[DFT (PBEsol)] Ba2 Cd1 Sr1 Te4 (Imma, no. 74), Imma site ordering, fraction of unlike pairs = 62%: orientationally averaged effective hole mass (harmonic average) = 0.313 mₑ, energy relative to the P2/m ordering = 10.16 meV/atom
[SOGGA] Hg2 Mg1 Pb1 Te4 (R3m, no. 160) (remark: doubtful: the gap is so narrow that the bands may be inverted): orientationally averaged effective hole mass (harmonic average) = 0.151 mₑ